{"formula": "(100)-oriented MnCo5Al6 surface", "sg": "Cmmm, #65", "xc": "DFT (r2SCAN)", "work function [eV]": 4.80}